Simulation summary

Compound  Symmetry  Method  θD from elastic constants [K]
Ta10NiPt  C2/m  EAM (force field)  237.2
Ba3Lu2Se6  I4/mmm  GGA-PBEsol  172.6
CaMgSe2  R3m  PET-MAD-S 1.6 (machine-learned potential)  340.6
In6NP5  Pmm2  GFN1-xTB (tight binding)  265.0
SrZrTeO6  P312  GGA-PBEsol  390.6
Cu2O3  Fdd2  GGA-PBEsol  444.1
Ba2Ga4Te3Se5  Pm  HISS  187.1
HfNb2MoC4  P2/m  GGA-PBEsol  697.2